First-principles data

RPA+rSE@PBEsol//r2SCAN+rVV10 run on α-cristobalite SiO2(101) with 4.9 Cl per nm² and adsorbed HfCl4, coverage 0.61 × 10¹⁴ cm⁻², molecular state (remark: not checked against measurements) finished: energy of adsorption, negative when adsorption is favorable = -0.40 eV